Computed values

When a shorted capacitor of polar (Pca21) Hf0.5Zr0.5O2 (111) between Rh(111) electrodes (6 cation planes thick, ordered alloy, fcc Rh strained to fit the film, abrupt single-domain model, polarization counted from cubic fluorite, with 1/2 O removed and 1/2 F added for each outermost cation at its top interface, polarized toward the top interface) is calculated with HSE06 band edges on the r2SCAN+rVV10 line-up (remark: this method missed its lab check), the electron barrier (interface that the polarization points away from) is 2.45 eV, the electron barrier (interface that the polarization points toward) is 2.42 eV, the hole barrier (interface that the polarization points away from) is 3.28 eV and the hole barrier (interface that the polarization points toward) is 3.31 eV.
We ran HSE06 ΔSCF on r2SCAN geometries on an In atom (with a share of the trapped electrons; neighbours O at 2.15, 2.20, 2.20, 2.27 and 2.37 Å; nearest metal In at 2.82 Å; 2.1 Å from the defect) at an O vacancy with one H 2.6 Å away (charge -1; as H on metal; the missing O was bonded to 4 In; the metals nearest to the vacant site are In at 1.8 Å, In at 2.1 Å, In at 2.3 Å, In at 3.0 Å and In at 3.9 Å) in amorphous In2O3 (remark: not checked against measurements; a learned potential made the glass; it may ionize in a larger cell; metals trap two of the electrons, and in HSE06 such forms are almost never as stable as charge +1; without the cell's charged background, about 0.2 eV higher per unit of positive charge) and found that its core-level In 3d binding-energy shift (relative to its element's mean in the defect-free film) is -0.14 eV.
When 2H-MoTe2 (P63/mmc) substitutionally doped with antimony to 5.4×10²⁰ cm⁻³ (2.08% of the tellurium sites) (periodically doped bulk layered solid, neutral dopants, cell held at the pristine r2SCAN+rVV10 size and shape, no spin-orbit interaction) is calculated with TASK on r2SCAN+rVV10 geometries (remark: the same calculation in HSE06 missed its lab check), the computed change in the band gap on doping (between the host-like band edges) is -0.057 eV.
When Co(tmeda)Cl2 + AlCl3 → Co(tmeda)Cl + AlCl4 with each species adsorbed on Al/Co-terminated CoAl(110) (tmeda: tetramethylethylenediamine) is calculated with harmonic transition-state theory on optB88-vdW//rev-vdW-DF2 (remark: the same calculation in rev-vdW-DF2 missed its lab check on barriers; the program warned about an electronic state; a lower minimum lies just before the saddle; only an estimate, as no saddle converged; further bonds break past the saddle), the log10 of the forward rate constant in s⁻¹ (200 °C, per site at unit coverages) is 6.7, the log10 of the forward rate constant in s⁻¹ (300 °C, per site at unit coverages) is 7.4 and the log10 of the forward rate constant in s⁻¹ (400 °C, per site at unit coverages) is 8.0.
We ran DD-r2SCAN on a S_O center in rutile SnO2 (total magnetization (μB): 1 for q = +1, 0 for q = 0) (remark: one charge is never the lowest (negative U); such values missed their lab check) and found that its relaxation energy (charge +1, from the geometry of charge 0) is 0.89 eV, its Huang Rhys factor (charge +1, from the geometry of charge 0) is 27, its effective phonon energy (charge +1, along the +1/0 configuration coordinate) is 26 meV, its relaxation energy (charge 0, from the geometry of charge +1) is 0.90 eV, its Huang Rhys factor (charge 0, from the geometry of charge +1) is 29 and its effective phonon energy (charge 0, along the +1/0 configuration coordinate) is 24 meV.
When the Ca_Ga-Ga_i complex in β-Ga2O3 (most favourable atomic arrangement for each defect charge) is calculated with DD-r2SCAN (remark: not checked against measurements), the relaxation volume (charge 0) is 31.2 Å³, the slope of the formation energy with tensile biaxial strain in the (001) plane (charge 0) is -556 meV/% and the slope of the formation energy with tensile strain under uniaxial stress along [100] (charge 0) is -167 meV/%.
When O interstitial near the amorphous ZrO2/amorphous Al2O3 interface (4.9 Å deep in a-Al2O3 from interface 1, 2 Al + 1 O bonded in charge state +2, 4 Al bonded in charge state -2, E_F = VBM of amorphous ZrO2, O2-molecule chemical potential) is calculated with HISS (remark: one site in one model; not checked against measurements), the formation energy (charge +1) is -0.65 eV and the formation energy (charge 0) is 1.02 eV.
When Ni on Si's site in Mo3Si (space group Pm-3n) (rich limits set by the pure elements or spontaneous vacancies, ignoring other compounds) is calculated with PBEsol on r2SCAN geometries (remark: not checked against measurements), the solution energy (Mo-rich, Ni from bulk Ni) is -0.22 eV and the solution energy (Si-rich, Ni from bulk Ni) is 1.26 eV.